Simulation summary

With hybrid DFT (HSE06), we obtain for AlNbO6Ti [Cc] a unit-cell parameter a of 12.22 Å, a cell parameter along the b axis of 7.791 Å and a length of lattice vector c of 5.344 Å.

With DFT-PBEsol, we obtain for a (11-20) slab of ZnGeN2 (zinc germanium dinitride) [R3m] (slab thickness = 6.4 Å) an IP of 5.67 eV.

With PBEsol+SOC, we obtain for a (110) slab of Fe2MoPt3 [P4/mmm] (slab thickness = 3.8 Å) a theoretical band gap of 0.00 eV.

Calculations on La4SbSeTe2 [P2/m] with DFT-PBEsol yield a mean atomic volume of 31.5 Å³/atom.

Calculations on ZrHgS2 [C2/c] with MACE-MPA-0 (machine-learned potential) (remark: doubtful) yield a K0 of 28 GPa.

With DFT (r2SCAN), we obtain for Ge_B (site 2 of 2) in β-copper tetraborate (1/16 substitution) a total magnetization of the cell of 3 μ_B and a largest atomic spin magnetic moment of 0.586 μ_B.

With hybrid DFT (HSE06), we obtain for Va_Al× (site 4 of 4) in AlN2Sc [Pm] (32-atom supercell) a theoretical largest gap near EF of 1.501 eV, a theoretical E_gap (HOMO-LUMO) of 0.404 eV, a total magnetization of the cell of 3 μ_B and a largest atomic spin magnetic moment of 0.617 μ_B.

With DFT (r2SCAN), we obtain for a neutral Al vacancy in HfIrCoAl [F-43m] (32-atom cell, from the pure elements) an E_form of 4.11 eV.

With hybrid DFT (HSE06), we obtain for the (110) surface of Y3Au4Ga2 [C2/m] (8.2 Å film) a theoretical band gap of 0.00 eV.

Calculations on yuanjiangite (AuSn) with DFT-PBEsol yield an electronic density of states near the Fermi level (within about 0.4 eV) of 0.333 states/eV per atom.

With optPBE-vdW, we obtain for the (101) surface of WMo9 [P4/mmm] (9.2 Å film) a theoretical band gap of 0.00 eV.

Calculations on a (001) slab of BiIn2Te [Cmcm] (slab thickness = 15.3 Å) with DFT (r2SCAN) yield a mean nearest-neighbour (NN) spacing of 2.964 Å, a slab thickness d between the centres of the outermost atoms of 12.76 Å and a minimum distance between any two atoms of 2.906 Å.

With DFT (LDA), we obtain for a (100) slab of AgIn2PSe2 [I-4m2] (slab thickness = 8.4 Å) a work function of 4.90 eV.

Calculations on Cd_Zn× (next to 1 S and 3 Se) in Cd2SSe2Zn [P3m1] (36-atom supercell) with DD-PBE0 yield a theoretical largest gap near EF of 1.721 eV and a theoretical E_gap (HOMO-LUMO) of 1.721 eV.

With r2SCAN+SOC, we obtain for C5Hf2Nb2Ti [R3m] an electronic density of states near the Fermi level (within about 0.4 eV) of 0.272 states/eV per atom.

Calculations on a (100) slab of Co3Ni8 [C2/m] (slab thickness = 3.8 Å) with hybrid DFT (HSE06) (remark: doubtful) yield a work function of 4.11 eV.